We ran LDA on BaScGeF in P4/nmm, No. 129 (on the lattice of BaAlGeF) and found that its electronic density of states near the Fermi level (within about 0.2 eV) is 0.495 states/eV per atom.